Computed values

With r2SCAN, we obtain for hexagonal Co2Mn3Si3 in P63/mcm a volume of 12 Å³/atom.